Computed values

## AlNi3Ru2Si4 (Cmmm)
DFT-PBEsol results
isotropic aggregate VS: 3.096 km s⁻¹
Debye characteristic temperature from elastic data: 457.3 K

## Zr2Au2AlGa (P-4m2)
DFT-PBEsol results
isotropic aggregate VS: 2.445 km s⁻¹
Debye characteristic temperature from elastic data: 298.9 K

## Zn12SbAs7O24 (P1)
SevenNet-0+D3(BJ) (machine-learned potential) results
isotropic aggregate VS: 1.789 km s⁻¹
Debye characteristic temperature from elastic data: 238.6 K

## SnSi3C (Imm2)
DFT-PBEsol results
isotropic aggregate VS: 3.702 km s⁻¹
Debye characteristic temperature from elastic data: 467.1 K

## Pb3GeO8 (P2)
MACE-MPA-0 (machine-learned potential) results
isotropic aggregate VS: 2.396 km s⁻¹
Debye characteristic temperature from elastic data: 339.3 K

## Y3Ca2LiS6 (C2/m)
DFT (r2SCAN) results
isotropic aggregate VS: 3.645 km s⁻¹
Debye characteristic temperature from elastic data: 432.4 K

## ordered In0.25Al0.75P0.75As0.25 (Pm)
DFT-PBEsol results
isotropic aggregate VS: 3.390 km s⁻¹
Debye characteristic temperature from elastic data: 400.4 K

## PbSnBeMgP4 (I-4)
DFT-PBEsol results
isotropic aggregate VS: 2.698 km s⁻¹
Debye characteristic temperature from elastic data: 316.8 K

## Al2AgLi3Sr2Se8 (P2)
SevenNet-0 (machine-learned potential) results
remark: doubtful
isotropic aggregate VS: 1.623 km s⁻¹
Debye characteristic temperature from elastic data: 184.9 K

## NiCoPdPt3Si6 (Pm)
DFT-PBEsol results
isotropic aggregate VS: 2.694 km s⁻¹
Debye characteristic temperature from elastic data: 380.5 K

## AlCr4V (P4/mmm)
DFT-PBEsol results
isotropic aggregate VS: 3.935 km s⁻¹
Debye characteristic temperature from elastic data: 568.8 K

## TiNbTaBa3O9 (P3m1)
SevenNet-l3i5 (machine-learned potential) results
isotropic aggregate VS: 3.350 km s⁻¹
Debye characteristic temperature from elastic data: 461.7 K

## Ni6Ru8IrCu (C2/m)
PET-OMat-S (machine-learned potential) results
isotropic aggregate VS: 3.198 km s⁻¹
Debye characteristic temperature from elastic data: 454.4 K

## Ag4PtCu3 (C2/m)
PET-OMat-S (machine-learned potential) results
isotropic aggregate VS: 1.795 km s⁻¹
Debye characteristic temperature from elastic data: 242.2 K

## Ta5Nb3Co (Imm2)
PET-OMat-S (machine-learned potential) results
isotropic aggregate VS: 1.787 km s⁻¹
Debye characteristic temperature from elastic data: 232.2 K

## Zn2CdHgTe3Se (Cm)
SevenNet-0+D3(BJ) (machine-learned potential) results
isotropic aggregate VS: 1.336 km s⁻¹
Debye characteristic temperature from elastic data: 144.8 K